Simulation summary

## Ag, [001]–[110] shear strain: +4.5%
DFT (PBEsol) results
remark: doubtful
E(ε) − E(0): 3.457 meV atom⁻¹

## KLiTe (P4/nmm), -1% strain applied along the [001] axis
vdW-DF-cx results
E(ε) − E(0): 0.256 meV atom⁻¹
uniaxial stress σ (positive in tension): -0.265 GPa

## BN (F-43m), -2% uniaxial strain along [110]
SevenNet-0 (machine-learned potential) results
E(ε) − E(0): 4.705 meV atom⁻¹
uniaxial stress σ (positive in tension): -12.85 GPa

## ordered Sc₀.₅In₀.₅N (R3m), +2.25% strain applied along the [112̄0] axis
PET-OMat-S (machine-learned potential) results
E(ε) − E(0): 3.364 meV atom⁻¹
uniaxial stress σ (positive in tension): 3.054 GPa

## 2H-SnS₂, (0001) plane strained biaxially by +1%
DFT-LDA results
E(ε) − E(0): 1.939 meV atom⁻¹
average in-plane stress (tensile positive): 1.456 GPa

## zinc-blende GaAs (F-43m), -3% biaxial strain in the (001) plane
GFN1-xTB (tight binding) results
E(ε) − E(0): 12.02 meV atom⁻¹
average in-plane stress (tensile positive): -2.803 GPa

## ordered Ge₀.₇₅Si₀.₂₅ (P3m1), (0001) in-plane biaxial strain of -4.5%, no out-of-plane cell relaxation
Tersoff (force field) results
E(ε) − E(0): 63.67 meV atom⁻¹
average in-plane stress (tensile positive): -11.35 GPa

## LaAuGe (P6₃mc), (0001) in-plane biaxial strain of +1.5%, no out-of-plane cell relaxation
PET-MAD-S 1.6 (machine-learned potential) results
remark: doubtful
E(ε) − E(0): 6.400 meV atom⁻¹
average in-plane stress (tensile positive): 2.745 GPa

## HfSiC₂ (P4̄m2), (001) in-plane biaxial strain of +2%, no out-of-plane cell relaxation
DFT (PBEsol) results
E(ε) − E(0): 11.45 meV atom⁻¹
average in-plane stress (tensile positive): 7.120 GPa

## MgZn₂O₃ (I4̄m2), (100) plane strained biaxially by +1%
DFT-LDA results
E(ε) − E(0): 1.704 meV atom⁻¹
average in-plane stress (tensile positive): 2.335 GPa

## alpha-Pt₂Si, [100]–[001] shear strain: +1.12%
SevenNet-l3i5 (machine-learned potential) results
remark: doubtful: this method may have relaxed the cell to another structure than the given one
E(ε) − E(0): 0.177 meV atom⁻¹
σ_shear: 0.332 GPa

## Ge₂Si (I4₁/amd), (001) plane strained biaxially by +3%
Tersoff (force field) results
E(ε) − E(0): 17.75 meV atom⁻¹
average in-plane stress (tensile positive): 4.199 GPa

## antifluorite Rb₂S, +2.25% uniaxial deformation along [001], cell otherwise fixed
PET-MAD-S 1.6 (machine-learned potential) results
E(ε) − E(0): 1.858 meV atom⁻¹
uniaxial stress σ (positive in tension): 0.679 GPa

## rock-salt NaF (Fm3̄m), (001) plane strained biaxially by +1%
DFT (PBEsol) results
E(ε) − E(0): 0.795 meV atom⁻¹
average in-plane stress (tensile positive): 1.067 GPa

## rock-salt NbC (Fm-3m), +1.6% biaxial strain in the (001) plane
PET-OMat-S (machine-learned potential) results
E(ε) − E(0): 11.08 meV atom⁻¹
average in-plane stress (tensile positive): 9.366 GPa

## half-Heusler HfPtGe (F4̄3m), (110) plane strained biaxially by +2%
MACE-MPA-0 (machine-learned potential) results
E(ε) − E(0): 11.28 meV atom⁻¹
average in-plane stress (tensile positive): 4.460 GPa

## Na3As-type Na₃P, (0001) plane strained biaxially by -2%
PBEsol+D3(BJ) results
E(ε) − E(0): 4.894 meV atom⁻¹
average in-plane stress (tensile positive): -1.896 GPa

## Al2AsSb (P-4m2), +1.5% biaxial strain in the (001) plane, other dimensions held
PET-OMat-S (machine-learned potential) results
E(ε) − E(0): 4.712 meV atom⁻¹
average in-plane stress (tensile positive): 1.813 GPa

## CsCl-type RuSi (Pm-3m), +1.5% uniaxial strain along [110], other dimensions held
DFT (PBE) results
E(ε) − E(0): 3.116 meV atom⁻¹
uniaxial stress σ (positive in tension): 5.289 GPa

## K2PtBr4 (P4/mmm), -1% biaxial strain in the (001) plane
LAK results
E(ε) − E(0): 0.910 meV atom⁻¹
average in-plane stress (tensile positive): -0.390 GPa

## LiZnP (F4̄3m), -2.25% strain applied along the [111] axis
r2SCAN+rVV10 results
E(ε) − E(0): 3.646 meV atom⁻¹
uniaxial stress σ (positive in tension): -3.400 GPa

## ordered Si₀.₅Sn₀.₅ (P6̄m2), (0001) plane strained biaxially by -1.6%
TPSS results
E(ε) − E(0): 6.469 meV atom⁻¹
average in-plane stress (tensile positive): -2.400 GPa

## SiGe (P-6m2), +3.6% biaxial strain in the (0001) plane
Tersoff (force field) results
E(ε) − E(0): 32.30 meV atom⁻¹
average in-plane stress (tensile positive): 6.377 GPa

## NaCl-type ScS, +2.4% strain applied along the [001] axis
PET-MAD-S 1.6 (machine-learned potential) results
E(ε) − E(0): 6.689 meV atom⁻¹
uniaxial stress σ (positive in tension): 4.862 GPa